DFT results

freestanding ZrO2 membrane with (-111) faces and 6 cation layers, derived from the monoclinic P21/c polymorph, with 2 H2O taken up on each face, doped with 1 Al for Zr and 1 interstitial H per 44 Å² cell, dopants in the second cation layer
functional: LDA on r²SCAN+rVV10 geometries
remark: not checked against measurements
energy of solution of aluminum from corundum and H2O, forming monoclinic ZrO2: 0.760 eV per Al